{"formula": "BaLaNO", "sg": "R3m, No. 160", "xc": "GGA-PBEsol", "calculated E_gap [eV]": 0.86}